First-principles data

Calculations on a Gd₂O₁₅W₄(011) slab in #14 (terminated by O over 2 O, from the bulk band edges) with HSE06 yield an E_vac − E_VBM of 8.9 eV. With r2SCAN, we obtain for a neutral Zr vacancy in Hf2ZrCu6 in P6/mmm (Zr-rich) a ΔE_f without atomic relaxation of 3.18 eV and a change in net magnetic moment of 0.0 Bohr magnetons. With r2SCAN with HSE06 band edges, we obtain for interstitial O in BiInO3 in Pna21 (in the growth that favours it most) a formation energy (E_F = E_g/2) of 1.26 eV. Calculations on Sb_Sn in AsMgPSn in #24 with HSE06 yield an E(+/0) - E_VBM of 1.46 eV and a donor ionization energy (+/0) of 0.25 eV. Calculations on a BaCuIr₂(0001) slab in #160 (terminated by half a plane of Ba over Cu) with r2SCAN yield an electron work function of 2.1 eV. With r2SCAN with HSE06 band edges, we obtain for Li_Zn in BeGe₂N₄Zn in #82 (remark: further charges may be stable) a zero-phonon line for electron capture in charge state 0 of 3.20 eV, a reorganisation energy λ for electron capture by a centre of charge 0 of 0.56 eV, an average phonon energy ⟨ħω⟩ for electron trapping at a defect of charge 0 of 69 meV, a lower-bound estimate of the Huang–Rhys parameter S for electron trapping in charge state 0 of 8.1, a classical barrier for electron capture by multiphonon emission at a center of charge 0 of 3.10 eV and a PL peak position for radiative electron capture by the 0 charge state of 2.64 eV. Calculations on C₈H₆N₃NaO₂ in #15 with r2SCAN+rVV10 yield a layer thickness between outermost atomic planes of 14.07 Å, a layer-to-layer distance in the crystal of 14.26 Å and a shortest distance between atoms in adjacent layers of 2.28 Å. Calculations on a CuLaMnSe₃(101) slab in #11 (terminated by Se over Mn) with r2SCAN yield a surface energy per unit area of 0.6 J m⁻². With r2SCAN, we obtain for an AsS₄Sc₅(011) slab in #71 (terminated by Sc over As) an electron work function of 3.1 eV. With r2SCAN+rVV10, we obtain for a cubic K₃Sb(110) slab (terminated by K₃Sb over K₃Sb, from the bulk band edges) a conduction band minimum below the vacuum level of 1.8 eV. Measurements on K3Sb (cubic, Fm-3m) find an electron affinity of 0.9 eV (p-type photocathode). With r2SCAN, we obtain for a FeSc₃Si₃(201̄) slab in #12 (terminated by Sc over Sc₂Si) an outward shift δz of outer Sc atoms with respect to mid-slab of -0.17 Å. With r2SCAN, we obtain for a Ge₂Pt(110) slab in #58 (terminated by Ge over Ge and 2 Pt) a mean in-plane tensile surface stress of -0.2 N/m.